the aqueous cleavage of the Si-O bond of SiF3-OSi(OH)3 (a cluster model of SiO2) by water, 3 further explicit waters, in pure water, associative path
functional: ωB97M-V/SMD//B3LYP-D4
remark: this method missed its lab check
maximum Gibbs energy rise from the reactants or any minimum to a later transition state at 25 °C: 27.2 kJ/mol
log10 of the reaction rate per bond in 1/s from the Eyring equation for pure water at 25 °C: 8.0

the aqueous cleavage of the Si-O bond of SiF-O at a corner of the cage Si4O6, whose other corners bear H (a cluster model of SiO2) by acid hydrolysis with H3O⁺, 3 further explicit waters, etchant at 1 mol/L, an alternative to the lowest path found, associative path
functional: ωB97M-V/SMD//B3LYP-D4
remark: this method missed its lab check; probably too high, as the hydronium must stay beside the bond
maximum Gibbs energy rise from the reactants or any minimum to a later transition state at 25 °C: 64.1 kJ/mol

cleavage of the In–N bond by HCl in water for the In(OH)F(H<sub>2</sub>O)-NHIn(OH)<sub>2</sub>(H<sub>2</sub>O) cluster model of InN, 3 further explicit waters, etchant at 1 mol/L, its parts already together, a path on which the metal first binds the new group
functional: ωB97M-V/C-PCM//B3LYP-D4
remark: this method missed its lab check; the metal has fewer neighbors than in many solids, so may react far more easily than its film; the metal may hold too few waters; ωB97M-V's barriers on metals are below measured ones; forms with a further bridge, which can be much lower, were left out
maximum Gibbs energy rise from the reactants or any minimum to a later transition state at 25 °C: 73.8 kJ/mol
log₁₀(k<sub>TST</sub>/s⁻¹) per bond (25 °C, [preassociated etchant] = 1 M): -0.1

the aqueous oxidation of the Ge-Te bond of GeH2(OH)-TeGeH3 (a cluster model of GeTe) by Br2, 3 further explicit waters, etchant at 1 mol/L, an alternative to the lowest path found, multistep oxidation
functional: r2SCAN-D4/SMD//B3LYP-D4
remark: this method missed its lab check; rough, as a constrained structure stands in for a saddle
maximum Gibbs energy rise from the reactants or any minimum to a later transition state at 25 °C: 29.6 kJ/mol

Si–Si bond-breaking reaction between HF<sub>2</sub>⁻ and SiH<sub>2</sub>(OH)-Si(GeH<sub>3</sub>)<sub>3</sub>, a cluster model for SiGe, in water, 3 further explicit waters, etchant at 1 mol/L, associative path
functional: r2SCAN-D4/SMD//B3LYP-D4
remark: this method missed its lab check
maximum Gibbs energy rise from the reactants or any minimum to a later transition state at 25 °C: 54.7 kJ/mol
common logarithm of the transition-state theory (TST) rate per bond per second in 1 molar etchant at 25 °C: 3.2

aqueous cleavage of the Ga-O bond of [Ga(OH)3-OSi(OH)3]⁻ (a cluster model of a silicate of Ga) by water, 3 further explicit waters, in pure water, hydrolysis
functional: r2SCAN-D4/SMD//B3LYP-D4
remark: this method missed its lab check; the metal has fewer neighbors than in many solids, so may react far more easily than its film; the metal may hold too few waters; ωB97M-V's barriers on metals are below measured ones; forms with a further bridge, which can be much lower, were left out
maximum Gibbs energy rise from the reactants or any minimum to a later transition state at 25 °C: 67.6 kJ/mol
log10 of the reaction rate per bond in 1/s from the Eyring equation for pure water at 25 °C: 0.9

Si–H bond-breaking reaction of the model silicon cluster Si(SiH<sub>3</sub>)<sub>3</sub>-H with NH<sub>2</sub>O⁻ in water, 3 further explicit waters, etchant at 1 mol/L, associative path
functional: PBE0-D3(BJ)/SMD//B3LYP-D4
remark: this method missed its lab check
maximum Gibbs energy rise from the reactants or any minimum to a later transition state at 25 °C: 79.5 kJ/mol
common logarithm of the transition-state theory (TST) rate per bond per second in 1 molar etchant at 25 °C: -1.1

Si-O bond scission in Si(OH)<sub>3</sub>-OGa(OH)<sub>2</sub>(H<sub>2</sub>O) (Ga silicate cluster model) by aqueous F⁻, 3 further explicit waters, etchant at 1 mol/L, associative path
functional: LC-ωPBE-D3(BJ)/SMD//B3LYP-D4
remark: this method missed its lab check; a lower path may exist; the metal has fewer neighbors than in many solids, so may react far more easily than its film; the metal may hold too few waters; forms with a further bridge, which can be much lower, were left out
maximum Gibbs energy rise from the reactants or any minimum to a later transition state at 25 °C: 72.0 kJ/mol
common logarithm of the transition-state theory (TST) rate per bond per second in 1 molar etchant at 25 °C: 0.2

Si–N bond-breaking reaction between HF and Si(NH<sub>2</sub>)<sub>3</sub>-N(SiH<sub>3</sub>)<sub>2</sub> (silicon nitride in the cluster approximation) under aqueous conditions, 3 further explicit waters, etchant at 1 mol/L, associative path
functional: PBE0-D3(BJ)/SMD//B3LYP-D4
remark: this method missed its lab check; probably overstates the barrier, as another protonated group would leave first; ωB97M-V's Si-N barriers are far below those from measured etch rates
Δ‡G at 25 °C (greatest increase from the reactants or any preceding local minimum, counting those off the path): 73.8 kJ/mol
common logarithm of the transition-state theory (TST) rate per bond per second in 1 molar etchant at 25 °C: -0.1

the aqueous cleavage of the Si-N bond of Si(OH)3-NH2 (a cluster model of silicon nitride) by H3PO4, 3 further explicit waters, etchant at 1 mol/L, associative path
functional: DLPNO-CCSD(T)/CBS//B3LYP-D4 plus ωB97M-V/SMD solvation
remark: this method missed its lab check; ωB97M-V's Si-N barriers are far below those from measured etch rates
maximum Gibbs energy rise from the reactants or any minimum to a later transition state at 25 °C: 28.9 kJ/mol
common logarithm of the transition-state theory (TST) rate per bond per second in 1 molar etchant at 25 °C: 7.7

the aqueous cleavage of the Si-O bond of Si(OSiH3)(OH)2-OSiH3 (a cluster model of SiO2) by NH2O⁻, 3 further explicit waters, etchant at 1 mol/L, associative path
functional: LC-ωPBE-D3(BJ)/SMD//B3LYP-D4
remark: this method missed its lab check
maximum Gibbs energy rise from the reactants or any minimum to a later transition state at 25 °C: 64.8 kJ/mol
common logarithm of the transition-state theory (TST) rate per bond per second in 1 molar etchant at 25 °C: 1.4

H<sub>3</sub>O⁺-mediated hydrolysis of the Si–C bond of the SiC or SiCO model cluster Si(OH)<sub>3</sub>-CH(SiH<sub>3</sub>)<sub>2</sub> in water, 3 further explicit waters, etchant at 1 mol/L, an alternative to the lowest path found, direct path with no adduct
functional: ωB97M-V/C-PCM//B3LYP-D4
remark: this method missed its lab check; probably too high, as the hydronium must stay beside the bond
maximum Gibbs energy rise from the reactants or any minimum to a later transition state at 25 °C: 173.9 kJ/mol